Within r²SCAN, Ti5MoCo4 [P4/mmm, No. 123] ((110)-plane biaxial strain: +1.5%) (remark: without LO-TO splitting) is found to have a maximum zone-center phonon frequency (no LO-TO splitting) of 326 cm^-1.
Within r²SCAN, Ta2Co [I4/mcm] (-1% biaxial strain in the (001) plane) (remark: without LO-TO splitting) is found to have a maximum zone-center phonon frequency (no LO-TO splitting) of 325 cm^-1.
HfNH [F-43m, No. 216] was studied in PET-OMAD-S (machine-learned potential) (remark: without LO-TO splitting), where its maximum zone-center phonon frequency (no LO-TO splitting) equals 1197 cm^-1.
Within r²SCAN, CaHgI2 [R-3m, No. 166] ((11-20)-plane biaxial strain: +3%) (remark: without LO-TO splitting) is found to have a maximum zone-center phonon frequency (no LO-TO splitting) of 208 cm^-1.